First-principles data

Task: estimate the PBEsol on HSE06 geometries result for Ag on Al's site in wurtzite AlN in P63mc (charge 0, spin 1, about C1 symmetry, nucleus: N with 3 Al at 1.87 to 1.89 Å and 1 Ag at 2.17 Å, with the most spin).
Answer: isotropic ¹⁴N hyperfine coupling a 6.89 MHz, axial ¹⁴N hyperfine coupling b (A∥ = a + 2b) 8.88 MHz, quadrupole coupling eQVzz/h of ¹⁴N 3.45 MHz and net spin on the atom (in its Voronoi cell) 0.388 electrons